First-principles data

Formula & Symmetry & System & Method & Result \\
\hline
Li2HgSiSe3Te & P1 & P1 order with 67% unlike pairs & DFT-PBEsol & energy relative to the Cm ordering -1.838 meV atom⁻¹ \\
trigonal CsGeBiCl6 & P312, No. 149 & - & mBEEF & calculated minimum vertical band gap 3.586 eV \\
monoclinic Cu4PbGeS4Se2 & Cm, No. 8 & - & BEEF-vdW & calculated Eg 0.00 eV \\
trigonal hafnium carbide Hf2C & P-3m1, No. 164 & using the Ta2C cell parameters & DFT-HSE06 & c13 157.0 GPa; c33 489.0 GPa; c44 72.49 GPa; Poisson's ratio (Voigt–Reuss–Hill average) 0.314; longitudinal sound speed in the polycrystalline material 5.295 km/s; transverse sound velocity vt of the polycrystalline aggregate 2.755 km/s \\